Simulation summary

aluminum bromide [P2₁/c] by r²SCAN + SOC => r2SCAN gap with SOC 4.59 eV
BiPd₈Pt₂ [C2/m] by DFT (r2SCAN) => V_zz at the Bi nucleus -3.46 ×10²¹ V/m², asymmetry parameter η of the Bi EFG tensor 0.36, unsigned quadrupole coupling constant (QCC) of Bi 35.3 MHz, position of the highest-frequency peak in the bismuth NQR spectrum 5.81 MHz
GdPo₂Tl [R3̄m] by r²SCAN+rVV10 => average partial charge on gadolinium by Bader partitioning 1.67 e, average partial charge on thallium by Bader partitioning 0.43 e, average partial charge on polonium by Bader partitioning -1.05 e
GaInRh₂ [P4/mmm] by DFT (r2SCAN) => number of 4d electrons per rhodium atom in filled states 8.5, barycentre of the filled part of the Rh 4d band referenced to the Fermi energy -2.71 eV, number of 5s electrons per indium atom in filled states 0.9, barycentre of the filled part of the In 5s band referenced to the Fermi energy -7.35 eV, number of 5p electrons per indium atom in filled states 2.0, barycentre of the filled part of the In 5p band referenced to the Fermi energy -4.55 eV
AgMgScSn [Pmmm] by DFT (r2SCAN) => 450 nm reflectance 50 %, 550 nm reflectance 50 %, 633 nm reflectance 51 %, 650 nm reflectance 51 %
monoclinic telluric acid (H₆O₆Te) by r²SCAN+rVV10 shifted to the HSE06 gap => refractive index n along [010] at λ = 589 nm 1.61, n (λ = 589 nm, E at 40° to a) 1.61, refractive index at 589 nm at 49° to the c axis 1.64
Mn₄S₈Y [R3̄m] by DFT (r2SCAN) => Y 4d PDOS at E_F (states/eV/Y atom) 0.15, Mn 3d PDOS at E_F (states/eV/Mn atom) 0.51, S 3p PDOS at E_F (states/eV/S atom) 0.43
Nb2Mn3Ge [R-3m] by DFT (r2SCAN) => 11 component of the elastic stiffness tensor in Voigt notation 266 GPa, 12 component of the elastic stiffness tensor in Voigt notation 57.0 GPa, 13 component of the elastic stiffness tensor in Voigt notation 49.0 GPa, 33 component of the elastic stiffness tensor in Voigt notation 300 GPa, 44 component of the elastic stiffness tensor in Voigt notation 101 GPa, 14 component of the elastic stiffness tensor in Voigt notation -0.3 GPa
SrNi3Pd4O12 [Im-3] by r²SCAN+U => ε_1 at 633 nm 7.6, imaginary part of the dielectric constant at a wavelength of 633 nm 12
Co₂Mn₃NiO₂₄P₆ [P1] by r²SCAN+U => bulk/shear modulus ratio 1.93, speed of sound (longitudinal) 7.72 km s⁻¹, transverse sound velocity 4.28 km s⁻¹, Debye velocity 4.77 km s⁻¹, θ_D 629 K, minimum lattice thermal conductivity 1.8 W/m·K
GaNSr₂ [Pnma] by r²SCAN+rVV10 => free-carrier plasma frequency 1.54 eV, square root of the mean-square Fermi velocity 2.48 ×10⁵ m/s, resistivity–mean free path product (ρλ) 55.4 ×10⁻¹⁶ Ω m², ħω_p,min 1.38 eV, highest plasma frequency ω_p in any direction 1.69 eV, ρλ product along the best axis 52.0 ×10⁻¹⁶ Ω m²
Si₂TcV₅ [P4̄m2] by DFT (r2SCAN) => free-carrier plasma frequency 1.71 eV, square root of the mean-square Fermi velocity 1.88 ×10⁵ m/s, resistivity–mean free path product (ρλ) 36.0 ×10⁻¹⁶ Ω m², ħω_p,min 1.69 eV, highest plasma frequency ω_p in any direction 1.76 eV, ρλ product along the best axis 33.7 ×10⁻¹⁶ Ω m²
V6WMn2 [C2/m] by DFT (r2SCAN) => imaginary dielectric function ε_2 (interband only) at 3 eV 24, imaginary dielectric function ε_2 (interband only) at 5 eV 12
Ti2Pd9Cu [P4/mmm] by DFT (r2SCAN) => unsigned quadrupole coupling constant (QCC) of Cu 4.49 MHz, position of the highest-frequency peak in the copper NQR spectrum 2.25 MHz
MgNiSi2 [P21/m] by DFT (r2SCAN) => minimum nickel–silicon bond distance d_min 2.25 Å, minimum magnesium–nickel bond distance d_min 2.76 Å
CaYRh2 [P4/mmm] by DFT (r2SCAN) => Ca 3d PDOS at E_F (states/eV/Ca atom) 0.19, Y 4d PDOS at E_F (states/eV/Y atom) 0.39, Rh 4d PDOS at E_F (states/eV/Rh atom) 0.22
La2PdO2 [I4/mmm] by DFT (r2SCAN) => 11 component of the elastic stiffness tensor in Voigt notation 135 GPa, 12 component of the elastic stiffness tensor in Voigt notation 40.3 GPa, 13 component of the elastic stiffness tensor in Voigt notation 33.6 GPa, 33 component of the elastic stiffness tensor in Voigt notation 104 GPa, 44 component of the elastic stiffness tensor in Voigt notation 6.6 GPa, 66 component of the elastic stiffness tensor in Voigt notation 49.6 GPa
Ge₄La₃Ni₂Pd₂ [Immm] by DFT (r2SCAN) => ε_1 at 633 nm 1.4, imaginary part of the dielectric constant at a wavelength of 633 nm 9.7
Fe₂Hf₂Ti₃ [C2/m] by DFT (r2SCAN) => electronic density of states at the Fermi level N(E_F) 0.99 per eV per atom
Cd₂NpO₆Y [R3] by r²SCAN+U => energy separation between the spin-up and spin-down valence band maxima 1.21 eV, spin splitting between the conduction band edges 0.23 eV
HfRb₂S₄ [Pbca] by r²SCAN+rVV10 => density-of-states mass of conduction electrons 7.3 m_0, effective DOS N_c (T = 300 K) 5e+20 per cm³, ΔE to next CB 0.00 eV, hole effective mass 1.2 m_0, valence band DOS mass 3.6 m_0, effective density of states in the valence band at 300 K 1.7e+20 per cm³
KO₆Rb₃Se₂ [P3̄m1] by r²SCAN shifted to the HSE06 gap => static index of refraction (electronic only) 1.64, electronic contribution to the dielectric constant 2.69, refractive index n (λ = 589 nm) 1.66, birefringence Δn at long wavelengths 0.087, 589 nm birefringence 0.093, V_d 42
K₂O₈P₂U [P3̄] by r²SCAN+U => number of 3p electrons per potassium atom in filled states 6.0, potassium 3p band centre (filled states only, valence band top at zero) -12.99 eV, number of 6d electrons per uranium atom in filled states 1.4, uranium 6d band centre (filled states only, valence band top at zero) -5.47 eV, number of 5f electrons per uranium atom in filled states 2.7, uranium 5f band centre (filled states only, valence band top at zero) -0.85 eV
AlLa₄Zn [C2/m] by DFT (r2SCAN) => normalized volume derivative of the magnetic moment, (V/M)(dM/dV) 0.56, bulk modulus 35.4 GPa